Computed values

DFT-r2SCAN gives a Rh-on-Ti substitution in TiSi2 (Cmcm) (chemical potentials bounded by the elemental phases or spontaneous vacancy formation, competing compounds not considered) (remark: not checked against measurements) a defect formation energy of dissolved Rh, Ti-rich chemical potentials, bulk Rh reference of 1.65 eV and a defect formation energy of dissolved Rh, Si-rich chemical potentials, bulk Rh reference of 0.24 eV.
PBEsol on r²SCAN geometries gives a Ga-on-Ta substitution in Ta4N5 (I4/m) (remark: not checked against measurements) a solution energy of Ga relative to bulk Ga and bulk Ta of 3.35 eV.